DFT results

DFT (r2SCAN) predicts that YIr₃Sn₂ (R3m, No. 160) has a density ρ of 12.69 g/cm^3, a cohesive energy of 5.77 eV/atom and an electronic density of states at the Fermi level N(E_F) of 0.531 per eV per atom. r2SCAN+D4 gives ZrAs3 (P21/m) a density ρ of 6.56 g/cm^3, a decomposition energy (negative if stable) of 35 meV/atom and an electronic density of states at the Fermi level N(E_F) of 0.12 per eV per atom. DFT (r2SCAN) predicts that La2B4O9 (P-1) has a density ρ of 4.99 g/cm^3, a decomposition energy (negative if stable) of 8 meV/atom and a cohesive energy of 6.94 eV/atom. DFT (r2SCAN) gives Ca₄ZnSi₃ (Imm2, No. 44) a density ρ of 2.63 g/cm^3, a decomposition energy (negative if stable) of 31 meV/atom, a cohesive energy of 3.50 eV/atom and an electronic density of states at the Fermi level N(E_F) of 0.38 per eV per atom. r2SCAN+rVV10 gives In4Ga8O15(AsO4)2 (P321) a density ρ of 6.15 g/cm^3, a decomposition energy (negative if stable) of 109 meV/atom and a cohesive energy of 4.73 eV/atom. r2SCAN+rVV10 predicts that K₁₃Sc₂₄S₄₀ (Cm, No. 8) has a density ρ of 2.86 g/cm^3, a decomposition energy (negative if stable) of 26 meV/atom, a cohesive energy of 5.16 eV/atom and an electronic density of states at the Fermi level N(E_F) of 0.14 per eV per atom. DFT (r2SCAN) gives CaIr2Si2 (I4/mmm) a density ρ of 9.58 g/cm^3, a decomposition energy (negative if stable) of -115 meV/atom, a cohesive energy of 6.16 eV/atom and an electronic density of states at the Fermi level N(E_F) of 0.25 per eV per atom. DFT (r2SCAN) predicts that KEr₂CuS₄ (Cmcm, No. 63) has a density ρ of 5.30 g/cm^3 and a decomposition energy (negative if stable) of -21 meV/atom. rev-vdW-DF2 gives PtBr₂F₂ (Pmna, No. 53) a density ρ of 6.92 g/cm^3 and a decomposition energy (negative if stable) of 23 meV/atom. r2SCAN+rVV10 gives Cu₉Mg₂GaSn₄Te₁₆ (P4̄, No. 81) a density ρ of 5.79 g/cm^3 and a cohesive energy of 3.32 eV/atom. DFT (r2SCAN) predicts that VMo₆S₈ (P1, No. 1) has a density ρ of 5.43 g/cm^3, a decomposition energy (negative if stable) of 23 meV/atom, a cohesive energy of 4.98 eV/atom and an electronic density of states at the Fermi level N(E_F) of 0.41 per eV per atom. r2SCAN+rVV10 gives PbSb2(AsPO7)2(PO4)2 (R-3) a density ρ of 4.26 g/cm^3 and a cohesive energy of 4.70 eV/atom. DFT (r2SCAN) predicts that La₁₂GaSn₂VO₂₄ (R3̄, No. 148) has a density ρ of 5.91 g/cm^3, a decomposition energy (negative if stable) of 137 meV/atom and a cohesive energy of 6.43 eV/atom. Measurements on ZnS (F-43m) find a density of 4.1 g/cm³ (zinc blende, average for mineral) and a cohesive energy of 609 kJ/mol (zinc blende). r2SCAN+rVV10 predicts that zinc-blende ZnS has a density ρ of 4.18 g/cm^3, a decomposition energy (negative if stable) of -571 meV/atom and a cohesive energy of 3.35 eV/atom. DFT (r2SCAN) gives Hf3CuO (Cmcm) a density ρ of 12.97 g/cm^3, a decomposition energy (negative if stable) of 31 meV/atom, a cohesive energy of 6.37 eV/atom and an electronic density of states at the Fermi level N(E_F) of 0.77 per eV per atom. optB86b-vdW predicts that YGeTe (P4/nmm) has a density ρ of 6.42 g/cm^3, a decomposition energy (negative if stable) of 61 meV/atom and an electronic density of states at the Fermi level N(E_F) of 0.54 per eV per atom.